Calculated properties

[r2SCAN+rVV10] gaseous ruthenium tetroxide (RuO4), Ru atom (bonded to 4 O), isolated, in vacuum: bond length Ru-O = 1.68 Å
[r2SCAN+rVV10] Ru(0001), with a quarter layer of O in hcp hollows (2×2), surface Ru atom (bonded to O and 9 Ru, and to C of the adsorbate; 1.1 Å below the adsorbate-free surface's top heavy atom) beside the adsorbed product of the step RuCp2 → C10H9Ru* + H* (RuCp2 dissociates at a C-H bond of a ring), coverage 0.99 per nm² (remark: the product may have lower forms): bond length Ru-O = 2.03 Å, shortest bond length Ru-Ru = 2.59 Å, longest bond length Ru-Ru = 2.87 Å, bond length Ru-C (to the adsorbate) = 2.32 Å